First-principles data

formula & symmetry & system & functional & remark & formation energy E$_f$ [eV] \\
\hline
VMoSTe3 & P3m1 & neutral S-on-Mo antisite, 24-atom cell, from the pure elements & MACE-MPA-0 (machine-learned potential) & doubtful: it includes the strain energy of another functional's geometry & 3.2 \\
MgZn3Te4 & I-42m & neutral Zn interstitial, 32-atom cell, from the pure elements & MACE-MPA-0+D3(BJ) (machine-learned potential) & - & 1.6 \\
MgV2O6 & C2/m & neutral O vacancy (5-fold site), 27-atom cell, from the pure elements & PBEsol & doubtful: it includes the strain energy of another functional's geometry & 4.7 \\
GaSe & - & neutral gallium vacancy defect in a sheet, 36-atom cell, Se-rich & revPBE+D3(BJ) & doubtful: it includes the strain energy of another functional's geometry & 1.2 \\
wurtzite AlN & P6$_3$mc & neutral aluminum vacancy defect, 48-atom cell, Al-rich & PBEsol & - & 9.6 \\
monoclinic ordered Ta$_{0.5}$Nb$_{0.5}$N & Cm & neutral niobium vacancy defect (6-fold site), 24-atom cell, from the pure elements & MACE-MPA-0 (machine-learned potential) & - & 2.8 \\
monoclinic TeSe & P2 & neutral interstitial copper, 24-atom cell, Se-rich & LDA & doubtful: it includes the strain energy of another functional's geometry & 0.4 \\
tetragonal PbSnSi$_2$Ge$_4$ & I-4 & neutral native silicon interstitial, 32-atom cell, from the pure elements & PBE & - & 2.7 \\
rhombohedral ordered Ge$_{1.5}$Si$_{1.5}$N$_4$ & R3 & neutral nitrogen vacancy defect (next to 3 Ge), 28-atom cell, from the pure elements & PBE & doubtful & 2.3 \\
orthorhombic NbTiSi$_4$ & Amm2 & neutral niobium vacancy defect, 30-atom cell, from the pure elements & PET-OMat-S (machine-learned potential) & - & 2.4 \\
AlGaIn2O6 & P-6m2, #187 & neutral antisite Ga on the In sublattice, pure-element reservoirs, 30-atom supercell & r2SCAN & - & -0.3 \\
LiMnAs & P4/nmm & neutral Mn vacancy, 24-atom cell, from the pure elements & r2SCAN & doubtful: it includes the strain energy of another functional's geometry & 2.2 \\
NiAs-type NiBi & P63/mmc & neutral Ni vacancy, 32-atom cell, Ni-rich & SevenNet-l3i5 (machine-learned potential) & - & 0.2 \\
trigonal Ge$_{11}$Si & P3m1 & neutral interstitial copper, 36-atom cell, Ge-rich & optB88-vdW & doubtful: it includes the strain energy of another functional's geometry & 1.7 \\
monoclinic ordered Hf$_{0.5}$Zr$_{0.5}$O$_2$ & Pc & neutral native zirconium interstitial, 24-atom cell, from the pure elements & SevenNet-l3i5 (machine-learned potential) & - & 4.7 \\
hexagonal Ga$_2$InP$_3$ & P6$_3$mc & neutral antisite indium on the gallium sublattice (site 2 of 2), 36-atom cell, from the pure elements & optB88-vdW & doubtful: it includes the strain energy of another functional's geometry & 0.6 \\